## reduced-density amorphous InGaZnO4 (ρ = 4.75 g cm⁻³), O atom (bonded to 1 In and 2 Zn; 3.37 Å from the defect) at an O vacancy (charge +2; the missing O was bonded to 1 In and 2 Zn; nearest metals In at 2.3 Å, Zn at 2.5 Å, Zn at 2.8 Å, Ga at 3.2 Å and Ga at 3.4 Å)
r2SCAN meta-GGA results
remark: such values missed their lab check; a learned potential made the glass
electric quadrupole coupling constant C_Q of the O-17 nucleus: 5.96 MHz
EFG asymmetry parameter η: 0.14